First-principles data

magnesium aluminum cadmium sulfide Mg2Al2CdS6 (space group C2/m, #12)
functional: BEEF-vdW
conduction-band effective mass: 0.39 mₑ

IrTeBr (space group P3m1, #156)
functional: vdW-DF
conduction-band effective mass: 1.20 mₑ

lutetium bismuth potassium fluoride LuBiK2F8 (space group P4/mmm, #123)
functional: PBEsol
conduction-band effective mass: 0.64 mₑ

InGeO3 (space group P-31m, #162)
functional: HSE06
conduction-band effective mass: 0.25 mₑ

TiVF6 (space group I4/mmm)
functional: r2SCAN
remark: doubtful
conduction-band effective mass: 1.56 mₑ

lithium silver lead chloride LiAgPb2Cl6 (space group R3, #146)
functional: r2SCAN
conduction-band effective mass: 1.40 mₑ

Cu2Sc2Ba3O5S2 (space group I4/mmm, #139), under biaxial strain of +1% in the (110) plane
functional: r2SCAN
conduction-band effective mass: 0.46 mₑ

AuPF6 (space group F-43m)
functional: r2SCAN
conduction-band effective mass: 0.61 mₑ

MgGeO3 ilmenite, uniaxial strain ∥ [0001]: -0.5%
functional: HSE06
conduction-band effective mass: 0.35 mₑ

C2Cl4N3P (space group Cmcm, #63)
functional: r²SCAN+rVV10
conduction-band effective mass: 4.14 mₑ

SnCaC2O6 (space group R-3, #148), under biaxial strain of +1.5% in the (0001) plane
functional: LDA
conduction-band effective mass: 1.10 mₑ

TiHfYKO6 (space group F-43m, #216), under 2 GPa
functional: MS1
conduction-band effective mass: 0.53 mₑ

C2H7NS (space group Cc), at 3 GPa
functional: r²SCAN+D3(BJ)
remark: doubtful: two programs disagree under rVV10
conduction-band effective mass: 1.17 mₑ

hexagonal La2O3 (space group P-3m1, #164), +3% shear, axes [1-100] and [0001]
functional: r2SCAN
remark: doubtful
conduction-band effective mass: 1.34 mₑ

C9H8BrNTe (space group P-1)
functional: rVV10
conduction-band effective mass: 1.61 mₑ

CH7N7O4 (space group Pc), +2.4% biaxial strain in the (001) plane
functional: HSE06+D3(BJ)
remark: doubtful
conduction-band effective mass: 7.12 mₑ

Bi3O4I (space group P4/mmm, #123)
functional: LAK
conduction-band effective mass: 0.26 mₑ

magnesium thallium aluminum telluride MgTlAlTe4 (space group I-4, #82)
functional: mTASK
conduction-band effective mass: 0.36 mₑ

H3PSe4 (space group Cm, #8)
functional: HSE06+D3
conduction-band effective mass: 1.27 mₑ

Cu2MnCl4 (space group I-4)
functional: HSE06
conduction-band effective mass: 0.37 mₑ

potassium silver gold selenide K2AgAuSe2 (space group C2/m, #12), with the lattice vectors of K2AgAuS2
functional: PBEsol
conduction-band effective mass: 0.34 mₑ

Hf2N2Se (space group P63/mmc, #194), under biaxial strain of -0.8% in the (0001) plane
functional: MS0
conduction-band effective mass: 0.42 mₑ

C4H6N2O4 (space group P-1)
functional: TASK
remark: doubtful
conduction-band effective mass: 6.55 mₑ

TaYMgBaO6 (space group F-43m, #216)
functional: MS2
conduction-band effective mass: 0.67 mₑ